DFT results

Task: estimate the HSE06 result for Ba2MgSeO6 (Fm-3m).
Answer: mean electron effective mass 0.34 m_e

Q: What does HSE06+D3(BJ) give for trigonal GaIn5S3Se3 (P3m1) (+2.25% (0001) biaxial strain) (remark: without LO-TO splitting)?
A: The highest zone-center phonon frequency is 283 cm-1.

Q: What does r2SCAN give for orthorhombic Al2NP (Pmc21) (under uniaxial strain of -3% in the [010] direction)?
A: The lattice constant a is 3.501 Å, the lattice constant b is 5.859 Å, the lattice constant c is 5.653 Å, the density is 2.834 g/cm³, the mean distance to the nearest neighbour is 2.017 Å and the shortest distance from N to its first shell of neighbours is 1.902 Å.

Q: What does PET-OMAD-S (machine-learned potential) give for orthorhombic GeMoNbSi (Pmm2)?
A: The bulk modulus is 171 GPa.

Q: What does vdW-DF-cx give for KN3 (R-3m)?
A: The mean electron effective mass is 1.07 m_e.

Q: What does PET-MAD-S 1.6 (machine-learned potential) give for TaNbCuAl3 (R3m) (+2% uniaxial strain along [1-100], other dimensions held)?
A: The energy relative to the unstrained cell is 5.362 meV/atom and the uniaxial stress, positive in tension is 5.591 GPa.

Task: estimate the PBEsol result for orthorhombic B8BaCaNb2 (Immm).
Answer: volume 11.0 Å³/atom

Q: What does PET-OMat-S (machine-learned potential) give for rock-salt HfN (Fm-3m) (-1% biaxial strain in the (111) plane)?
A: The energy relative to the unstrained cell is 2.876 meV/atom and the mean in-plane stress, positive in tension is -4.038 GPa.